A Ga atom (bonded to 4 O at 1.82 to 1.93 Å) in amorphous In-Ga-O with In:Ga = 1:1 (defect-free, melt-quenched sample 6) was studied in LAK on r2SCAN geometries (remark: such values missed their lab check; a learned potential made the glass), where its NQCC C_Q for Ga-71 equals 19.1 MHz.
Within HSE06, a Tc dopant on a Si site in β-Si$_{3}$N$_{4}$ (total magnetic moment 2 μB for q = -3 and 3 μB for q = -4, metastable configuration at q = -3) (remark: one charge is never the lowest (negative U); a lower electronic state was found; an unsure charge correction; one vibration describes it poorly; such barriers missed their lab check, and real ones can be far lower) is found to have a classical barrier for electron capture at charge state -3 (configuration-coordinate diagram) of 0.48 eV, a non-radiative electron-capture barrier by Marcus theory, starting from charge state -3 of 0.11 eV and a non-radiative hole-capture barrier by Marcus theory, starting from charge state -4 of 1.16 eV.
Within r2SCAN+rVV10, the band of the wag of NH2 bonded to Al (the lower in wavenumber of 2 such; one mode per cell) at the reacting site after the step N-H* + HfCl4 → N-HfCl3* + HCl on AlN(10-10), with one NH2 on each top Al and one H on each top N (0.9 nm² cell) (remark: not checked against measurements; noisy force constants; the product may have lower forms; less sure, as it couples to atoms that were held) is found to have an out-of-plane IR intensity per cell of 15 km/mol.
Within r2SCAN+rVV10, the etch step (*Ge)2(*GeCl)SiCl + Cl(g) → (*Ge)(*GeCl)SiCl2 + *Ge• (Cl• breaking the Si-Ge back bond, from the Si side; Ge in place of three of the site's Si neighbours) on Si(100) 2×1 with both atoms of every dimer bearing one Cl (1.18 nm² slab cell) (remark: its electronic state is in doubt; without the halogen atom's spin-orbit coupling) is found to have a zero-point energy correction to the reaction energy, from separated reactants to product of 0.03 eV.
Within binary-encounter-Bethe (BEB) theory on G0W0 levels//ωB97X-D3(BJ), gaseous Li(MeCp) (name: (methylcyclopentadienyl)lithium) (remark: not checked against measurements) is found to have a peak position of the electron-impact ionization cross section of 66 eV.
Within HSE06 on r2SCAN geometries, a Ga atom (bonded to 4 O; 3.53 Å from the defect) at interstitial H (charge -1; as H on metal; nearest metals In at 1.8 Å, In at 2.0 Å, In at 3.0 Å, In at 3.4 Å and Ga at 3.5 Å) in amorphous In-Ga-O with In:Ga = 2:1 (remark: such values missed their lab check; a learned potential made the glass; usually not the lowest form at this charge; includes a lasting rearrangement of the glass) is found to have a NQCC C_Q for Ga-71 of -13.3 MHz.
Within optB88-vdW//rev-vdW-DF2, the detachment of the hexafluoroacetylacetonato ligand from Ir(hfac)(CO)$_{2}$ to form Ir(CO)$_{2}$ on Ir(100) (reactant and both products adsorbed) (hfac: hexafluoroacetylacetonate) (remark: the same calculation in rev-vdW-DF2 missed its lab check; the barrier may be too low, as DFT didn't follow the whole path; it probably has a faster way to split) is found to have a reaction barrier measured from the adsorbed reactant of 0.92 eV and an E$_{TS}$ relative to the gas-phase reactant of -2.56 eV.
An O atom (bonded to 2 In and 1 Ga; 3.74 Å from the defect) at interstitial H (charge -1; as a hydroxyl; nearest metals Ga at 2.5 Å, Ga at 2.5 Å, Ga at 2.7 Å, Ga at 2.9 Å and Zn at 2.9 Å) in amorphous In-Ga-Zn oxide (In:Ga:Zn = 1:4:1) was studied in HSE06 on r2SCAN geometries (remark: such values missed their lab check; a learned potential made the glass; metals trap two of the electrons, and in HSE06 such forms are almost never as stable as charge +1; includes a lasting rearrangement of the glass), where its ¹⁷O quadrupolar coupling constant C_Q equals 6.36 MHz.
Within LDA, wurtzite ZnO with Na on 8.33% of the cation sites and compensating vacancies on 4.17% of the O sites (stress-free, one quasi-random Zn44Na4O46 cell, uniform polarization reversal through the layered hexagonal structure) (remark: the same calculation in r2SCAN+rVV10 missed its lab check; real films switch at far lower fields) is found to have an E$_{c}$,int from the path's maximum slope, forward direction of 17.8 MV/cm and a theoretical intrinsic coercivity from the steepest slope of the polarization-reversal path, backward of 18.1 MV/cm.
Within LAK on r2SCAN geometries, the 90 O atoms in amorphous Ga-Zn-O with Ga:Zn = 1:1 (defect-free, melt-quenched sample 6) (remark: such values missed their lab check; a learned potential made the glass) is found to have a mean abs(C_Q) of O-17 over all sites of 4.05 MHz, an average magnitude of C_Q(¹⁷O) for the 66 O atoms bonded to 3 metals of 4.59 MHz and an average magnitude of C_Q(¹⁷O) for the 24 O atoms bonded to 4 metals of 2.59 MHz.
Within harmonic transition-state theory on optB88-vdW//rev-vdW-DF2, the reaction SiH2Cl2* → SiH2Cl* + Cl* on Si-terminated NbSi2(10-12) precovered with 9.1 Cl per nm² (1.53 nm² cell) (remark: the same calculation in rev-vdW-DF2 missed its lab check on clean surfaces' barriers; the surface itself rearranges; the layer rearranges into a higher form than its reference, and a lower one may exist; an adsorbed state may be short-lived; the layer has a lower arrangement that the search missed; counts from the reactant's rearranged layer; the top may be too high, as its layer is in a higher form than the reactant's; the search may have missed a lower arrangement of the layer; may include a further rebuilding of the surface; only an estimate, as no saddle converged) is found to have a log₁₀(k_−1/s⁻¹), reverse step, per site with θ = 1 for each reacting adsorbate, T = 300 °C of -4.3.
Within r2SCAN+rVV10, the band of the bend of CH bonded to two C and Pt (mixed with the C-C stretch of CH bonded to two C and Pt; antisymmetric deformation of CH3 bonded to Pt; the highest in wavenumber of 5 such; one mode per cell) at the reacting site after the step Pt(MeCp)Me3 → C9H15Pt* + H* (Pt(MeCp)Me3 dissociates at a C-H bond of the ring's methyl) on Ru(0001), with a quarter layer of O in hcp hollows (2×2) (1.0 nm² cell) (remark: not checked against measurements; the product may have lower forms) is found to have an out-of-plane IR intensity per cell of 6.4 km/mol.